Task: estimate the GFN1-xTB (tight binding) result for Pd (space group Fm-3m).
Answer: longitudinal sound velocity v$_{l}$ (polycrystalline) 3.868 km s⁻¹, isotropic aggregate V$_{S}$ 1.076 km s⁻¹ and θ$_{D}$^el 145.5 K
In the lab, it shows a longitudinal speed of sound of 4540 m/s (fcc, 293 K), a transverse speed of sound of 1900 m/s (fcc) and a Debye temperature of 275 K (fcc, 298 K, calorimetric).

Task: estimate the PBE result for A15 V$_{3}$Pt (space group Pm$\bar{3}$n) (-1.5% (110) biaxial strain).
Answer: electronic density of states near the Fermi level (within about 0.2 eV) 1.358 states/eV per atom, strain energy per atom 7.383 meV atom⁻¹ and average in-plane stress (σ$_{xx}$ + σ$_{yy}$)/2 (tensile > 0) -5.720 GPa

Task: estimate the SCAN result for Mg$_{3}$HgO$_{4}$ (space group Cmmm) (-0.75% (100) biaxial strain).
Answer: strain energy per atom 1.246 meV atom⁻¹ and average in-plane stress (σ$_{xx}$ + σ$_{yy}$)/2 (tensile > 0) -2.138 GPa

Q: What does PET-OMat-S (machine-learned potential) give for MgGeN2 (space group P-6m2)?
A: The V/N is 11.4 Å³/atom.

Task: estimate the rev-vdW-DF2 result for h-BN (space group P63/mmc) (started as P63/mmc).
Answer: E$_{f}$ -1.35 eV per atom
In experiments on BN (P63/mmc), the formation enthalpy is -254 kJ/mol (hexagonal (graphite-like)).

Q: What does PBEsol give for Ni$_{3}$Pt (space group Pm$\bar{3}$m) (in the unit cell of Ni$_{3}$Fe)?
A: The electronic density of states near the Fermi level (within about 0.2 eV) is 1.528 states/eV per atom, the isotropic shear modulus μ (Hill approximation) is 143.6 GPa, the Young's modulus E in the Hill approximation is 381.5 GPa, the stiffness matrix element C11 is 484.0 GPa, the stiffness matrix element C12 is 314.7 GPa and the stiffness matrix element C44 is 204.5 GPa.

Task: estimate the PW91 result for HfZrPtP (space group P2$_{1}$/m).
Answer: electronic density of states near the Fermi level (within about 0.2 eV) 0.484 states/eV per atom

Task: estimate the GFN1-xTB (tight binding) result for Pb$_{3}$HgTe$_{4}$ (space group R$\bar{3}$m).
Answer: V/N 29.4 Å³/atom

Task: estimate the PBE result for BYNO (Ba$_{2}$YNbO$_{6}$) (space group Fm$\bar{3}$m) ((111) biaxial strain, ε$_{∥}$ = +1%, ε$_{⊥}$ = 0).
Answer: strain energy per atom 2.917 meV atom⁻¹ and average in-plane stress (σ$_{xx}$ + σ$_{yy}$)/2 (tensile > 0) 2.975 GPa

Task: estimate the PBE result for NbVC$_{2}$ (space group R$\bar{3}$m).
Answer: V/N 10.2 Å³/atom

Task: estimate the PBEsol result for an isolated sheet of lead bromide (PbBr$_{2}$) (isotropic in-plane strain of +1.2%).
Answer: electron affinity 4.32 eV

Q: What does r2SCAN give for Pb$_{4}$SSe$_{3}$ (space group P4/mmm) (under uniaxial strain of -1.5% in the [001] direction) (remark: without LO-TO splitting)?
A: The top zone-centre optical mode is 189 cm⁻¹.